SiO2(101) surface in the α-cristobalite phase with a silanol number of 4.9 OH/nm² (single silanols), etch step (*CH2)SiF(CH3)2 + HF(g) → *CH3 + SiF2(CH3)2(g) (HF breaking the last Si-C back bond), simulation cell of 1.63 nm²; r2SCAN+rVV10; length of the new C-H bond in the product: 1.09 Å